DFT results

| formula | system | functional | remark | result |
|---|---|---|---|---|
| Al at the Σ9 (114)[1-10] symmetric tilt grain boundary in fcc Rh | 0.82 solute atoms per nm² | PBEsol | the same calculation in r2SCAN missed its lab check | segregation energy at the most stable site, relative to the most stable site in bulk Rh (negative = bound) -0.19 eV |
| Ta interfacial diffusion along the coincidence boundary between Rh(111) and 3C-SiC(111) terminated by Si | matched at 4:3 surface cells, rotated by 30°, SiC strained by 0.7% and 0.7% | RPBE | the same calculation in r2SCAN missed its lab check; an idealized interface | ΔE for moving the solute from its most stable bulk Rh site to the segregation site (negative = downhill) -0.12 eV |
| F diffusion along the coincidence interface of Rh(111) with TiN(001) | matched at 16:11 surface cells, rotated by 4.3°, TiN strained by 2.4% and -0.8% | r²SCAN | this method missed its lab check; an idealized interface | ΔE for moving the solute from its most stable bulk Rh site to the segregation site (negative = downhill) -2.52 eV |
| Bi diffusion along the coincidence interface between Rh (111) and the O-terminated (0001) face of α-quartz SiO2 | matched at 13:4 surface cells, rotated by 13.9°, SiO2 strained by -1.5% and -1.5% | RPBE | the same calculation in r2SCAN missed its lab check; an idealized interface; metastable, as the host can rebuild around the defect; the defect probably lies lower away from the interface | ΔE for moving the solute from its most stable bulk Rh site to the segregation site (negative = downhill) -1.87 eV |
| Sc diffusion along the coincidence interface of Rh(111) with Al-terminated α-Al2O3(0001) | matched at 3:1 surface cells, rotated by 30°, Al2O3 strained by -2.2% and -2.2% | RPBE | the same calculation in r2SCAN missed its lab check; an idealized interface; the cell's two interfaces act on each other across the thin layer | ΔE for moving the solute from its most stable bulk Rh site to the segregation site (negative = downhill) -1.36 eV |